Calculated properties

PBEsol on r2SCAN+rVV10 geometries predicts that a substrate-free ZrO₂ film 6 cation layers thick, cut parallel to the (111) plane of the monoclinic P21/c crystal (bare, doped with 2 N for O and 1 O vacancy per 49 Å² cell, dopants in the outermost cation layer) (remark: not checked against measurements) has a solution energy with NH₃ consumed and H₂O released of 2.394 eV per N and a vacuum-level step change ΔΔE_vac (doped minus undoped, dopant side minus opposite side) of -0.63 eV.

PBEsol on r2SCAN+rVV10 geometries gives an unsupported 6-cation-layer Hf₀.₅Zr₀.₅O₂ (101) slab cleaved from the tetragonal P42/nmc phase (indexed on a 3.6 × 3.6 × 5.2 Å cell, Hf and Zr in alternate planes, bare, doped with 1 N for O and 1 F for O per 45 Å² cell, dopants in the middle layers) (remark: not checked against measurements; the doped film is only metastable) a N incorporation energy from HF and NH₃ with H₂O formed of 1.777 eV per N and a size of the change in the vacuum-level discontinuity caused by doping of 0.13 eV.